First-principles data

Q: What does r2SCAN+rVV10 give for Sb2SiSe5 [P21/c]?
A: The volume is 27.6 Å³/atom.

Q: What does r²SCAN give for C₃Co₂La₃ [I4/mmm]?
A: The density is 6.35 g/cm³, the energy above competing phases is 141 meV/atom, the cohesive energy is 5.62 eV/atom and the states at Fermi level is 0.58 per eV per atom.

Task: estimate the r²SCAN result for PaSc3Ir3PtSb3Te [R3m].
Answer: volume 22.0 Å³/atom

Q: What does r²SCAN give for BLi₂Rh₂Zn₂ [I4/mmm]?
A: The density is 5.45 g/cm³, the energy above competing phases is 181 meV/atom, the cohesive energy is 3.58 eV/atom and the states at Fermi level is 0.25 per eV per atom.

Task: estimate the r2SCAN+rVV10 result for Ba5TeS4 [R-3m].
Answer: density 4.52 g/cm³, energy above competing phases 20 meV/atom and cohesive energy 4.94 eV/atom

Q: What does r²SCAN give for BC₂V₃ [Cmcm] (NM calculation)?
A: The calculated band gap is 0.00 eV.

Task: estimate the r²SCAN result for Fe₇Ti₆Zn₅ [P6₃/mmc].
Answer: formation energy -0.23 eV/atom

Task: estimate the optB86b-vdW result for BiCu [Cmcm].
Answer: formation energy 0.14 eV/atom

Task: estimate the r2SCAN+rVV10 result for Co₂Sb₂Se₅ [P2₁/m].
Answer: magnetic moment 0.00 μB/atom

Q: What does r²SCAN give for the (01-12) surface of BiGaO3 [P31] (remark: perhaps lowered by a distortion)?
A: The surface energy is 1.08 J/m2.

Q: What does r²SCAN give for BC₂Hf₃ [Cmcm]?
A: The volume is 12.8 Å³/atom.

Q: What does r²SCAN give for FeMn₃N₄Ti [Cmm2]?
A: The volume is 11.6 Å³/atom.

Q: What does r2SCAN+U give for BiCuO3 [Fd-3m]?
A: The largest atomic moment is 0.67 μB, the magnetisation is 0.00 T, the size of the spin polarisation at Fermi level is 0.00 % and the lead of parallel spins over the best other order is -46 meV per magnetic atom.

Q: What does r²SCAN give for Al₇Mn₆Pd₅ [P6̄2m]?
A: The shear modulus is 57 GPa and the Young's modulus is 148 GPa.

Q: What does r²SCAN give for O₆Os₂Pb [P3̄1m]?
A: The magnetic moment is 0.00 μB/atom.

Task: estimate the r2SCAN+rVV10 result for Pb₃SnTe₆Yb₂ [P3m1].
Answer: calculated band gap 0.21 eV